crystal & case & method & remark & result \\
\hline
Bi-doped 4H-SiC (P6₃mc, 1.56% of C sites substituted, 7.6×10²⁰ cm⁻³) & periodic array of neutral dopants, site beside 4 Si (hexagonal), at the undoped r2SCAN lattice, a competing form, moved to the site beside 4 Si (quasi-cubic), site symmetry 3m & r²SCAN & not checked against measurements & energy above the ground-state defect configuration with 3m site symmetry 0.05 eV; average Bi nearest-neighbor distance 2.355 angstrom; minimum nearest-neighbour distance of Bi 2.354 angstrom; longest bond length around Bi 2.355 angstrom; Bi off-centering distance 0.05 angstrom \\
Cd-doped 4H-SiC (P6₃mc, 1.56% of C sites substituted, 7.6×10²⁰ cm⁻³) & periodic array of neutral dopants, site beside 4 Si (hexagonal), at the undoped r2SCAN lattice, a competing form, moved to the site beside 4 Si (quasi-cubic), site symmetry 3m & r²SCAN & not checked against measurements & energy above the ground-state defect configuration with 3m site symmetry 0.32 eV; average Cd nearest-neighbor distance 2.268 angstrom; minimum nearest-neighbour distance of Cd 2.260 angstrom; longest bond length around Cd 2.271 angstrom; Cd off-centering distance 0.03 angstrom \\
3C-SiC:Mg (F-43m, [Mg] = 1.5×10²¹ cm⁻³, 3.12% of C sites) & periodic array of neutral dopants, at the undoped r2SCAN lattice, second-lowest competing form, site symmetry -43m & r²SCAN & not checked against measurements & energy above the ground-state defect configuration with 3m site symmetry 1.09 eV; average Mg nearest-neighbor distance 2.297 angstrom; Mg off-centering distance 0.00 angstrom; total magnetization per dopant atom 2.28 μB \\